crystal  symmetry  case  method  result  experiment
Zr₂TiO₆  P-3m1  at 12 GPa  DFT (PBE)  change in volume -4.524 %  -
Re₂Se₃S  -  freestanding sheet, -0.75% biaxial strain in its plane  DFT (PBEsol)  energy relative to the unstrained cell 2.286 meV/atom; mean in-plane stress, positive in tension -1.343 N/m  -
In₂CrFe₃O₉  Ama2  -  PBE+U  largest spin moment on one atom 4.250 μB  -
WReS₄  -  freestanding sheet, +2% uniaxial strain along a shortest lattice vector  MS2  density of states within about 0.2 eV of the Fermi level 0.468 states/eV per atom  -
InAlN₂  Pmc2₁  -  HSE06@PBE  computed band gap 2.31 eV  Al0.5In0.5N (alloy, wurtzite, P63mc): optical gap = 2.56 eV (film, sputtered on sapphire, degenerate n-type 10^20-10^21 cm-3, Burstein-Moss shifted)
SbInNi₂O₆  R3  +2% biaxial strain in the (0001) plane  DFT (PBE)  net moment 0.00 μB per atom  -
Ga2Al3As4Sb  R3m  +2.4% biaxial strain in the (10-10) plane  DFT (PBE)  volume 25.8 Å³ per atom  -
moissanite-6H (carborundum)  -  -  DFT (PBEsol)  density 3.204 g/cm³; mean distance to the nearest neighbour 1.889 Å; lattice constant a 3.084 Å; lattice constant c 15.13 Å; shortest distance from Si to another atom 1.888 Å  density = 3.211 g/cm³ (6H, theoretical full density), a = 3.073, c = 15.07 Å (α, 6H)